Computed values

Pb2NaS3(101) surface [Immm]; r²SCAN; specific surface energy 0.35 J m⁻²